| Compound | System | Theory | Remark | Single stable charge state over the full range of E_F in the Ge gap [e] |
|---|---|---|---|---|
| an O vacancy near the interface of GeO2 on Ge(110) | 4.4 Å into the amorphous GeO2 from interface 1, at a site bonded to 2 Ge | HISS | one site in one model; shallow levels aren't counted | 0.00 |